| Crystal | Symmetry | Theory | Electrons per atom (filled shells, Fe 3d) | Band centre from the valence band top (filled shells, Fe 3d) [eV] | Electrons per atom (filled shells, Sb 5s) | Band centre from the valence band top (filled shells, Sb 5s) [eV] | Electrons per atom (filled shells, Sb 5p) | Band centre from the valence band top (filled shells, Sb 5p) [eV] |
|---|---|---|---|---|---|---|---|---|
| Ca₂FeSbO₆ | I4/m | r2SCAN+U | 5.6 | -5.62 | 0.6 | -8.24 | 1.0 | -4.85 |